DFT results

At the rigid-ion Morse (force field) level, ordered Sn0.5Si0.5O2 in Cmmm, No. 65 (uniaxially strained by -1% along [001]) shows a V/N of 10 Å³/atom. According to PBEsol, ScGa2Al2N5 in R3m, No. 160 ((0001) in-plane biaxial strain of -0.5%) has a V/N of 11 Å³/atom. At the r2SCAN level, zinc-blende beryllium monosulfide ((111) in-plane biaxial strain of -2%) shows a V/N of 14 Å³/atom. According to PBEsol, InNbO3 in P4mm (remark: doubtful: it relaxed to a cell whose proportions differ from the given one's by over 8%) has a V/N of 15 Å³/atom. According to PBEsol, Al3PAs2 in Imm2, No. 44 ((001) in-plane biaxial strain of -1.5%) has a V/N of 22 Å³/atom. At the PBEsol level, MgInAlO4 in R3m (+2% uniaxial strain along [0001]) shows a V/N of 11 Å³/atom. At the TM level, BaGeP2Se8 in C2/m, No. 12 shows a V/N of 25 Å³/atom. According to HSE06, MoPtNi2 in I4/mmm has a V/N of 13 Å³/atom.